Calculated properties

monoclinic ScBi₂S₄Br (C2/m, #12) was studied in DFT-PBEsol (remark: doubtful: it relaxed to a cell whose proportions differ from the given one's by over 8%; without LO-TO splitting), where its top optical phonon equals 292 cm⁻¹.

Within rev-vdW-DF2, SrPt3Al2 (P6/mmm) (remark: without LO-TO splitting) is found to have a top optical phonon of 373 cm⁻¹.

Within PET-MAD-S 1.6 (machine-learned potential), cubic TiPtCu₄ (F-43m, #216) (remark: without LO-TO splitting) is found to have a top optical phonon of 380 cm⁻¹.

Within r2SCAN+rVV10, trigonal NbMo₂Se₂Te₄ (P3m1, #156) (external pressure of 1.5 GPa) (remark: without LO-TO splitting) is found to have a top optical phonon of 297 cm⁻¹.

tetragonal ordered CdS₀.₂Te₀.₈ (I-4, #82) (applied [001]–[110] shear of +3.38%) was studied in DFT-HSE06 (remark: without LO-TO splitting), where its top optical phonon equals 251 cm⁻¹.

Within DFT-PBEsol, rhombohedral ordered Sn₀.₄Si₀.₄Ge₀.₂ (R3m, #160) ([0001] axis strained by -2.4%, remaining dimensions unchanged) (remark: without LO-TO splitting) is found to have a top optical phonon of 400 cm⁻¹.

Within DFT-HSE06, tetragonal Ru₂CuAl₃ (P4/mmm, #123) (remark: without LO-TO splitting) is found to have a top optical phonon of 414 cm⁻¹.

trigonal PGaSO₆ (P312, #149) was studied in DFT-r2SCAN (remark: without LO-TO splitting), where its top optical phonon equals 708 cm⁻¹.

Within DFT-r2SCAN, monoclinic K₂CoF₂Br₂ (C2/m, #12) (remark: without LO-TO splitting) is found to have a top optical phonon of 476 cm⁻¹.

cubic CaCu₄In (F-43m, #216) ([001] axis strained by +1.5%, remaining dimensions unchanged) was studied in DFT-PBEsol (remark: without LO-TO splitting), where its top optical phonon equals 252 cm⁻¹.

trigonal ScCu₂GaO₄ (P-3m1, #164) was studied in DFT-r2SCAN (remark: without LO-TO splitting), where its top optical phonon equals 756 cm⁻¹.

VCr2 (Fd-3m) was studied in WC (remark: without LO-TO splitting), where its top optical phonon equals 478 cm⁻¹.

orthorhombic MoPt₂ (Immm, #71) (-1% uniaxial deformation along [010]) was studied in DFT-PBEsol (remark: without LO-TO splitting), where its top optical phonon equals 189 cm⁻¹.

Within PET-OMat-S (machine-learned potential), tetragonal InGa₂PAs₂ (I-4m2, #119) (remark: without LO-TO splitting) is found to have a top optical phonon of 321 cm⁻¹.

Within SevenNet-l3i5 (machine-learned potential), tetragonal ordered CdS₀.₆Se₀.₄ (I-4m2, #119) (-2% uniaxial deformation along [001]) (remark: without LO-TO splitting) is found to have a top optical phonon of 256 cm⁻¹.

trigonal ordered Ti₀.₅Zr₀.₅S₀.₅Se₁.₅ (P3m1, #156) was studied in r2SCAN+D3(BJ) (remark: without LO-TO splitting), where its top optical phonon equals 332 cm⁻¹.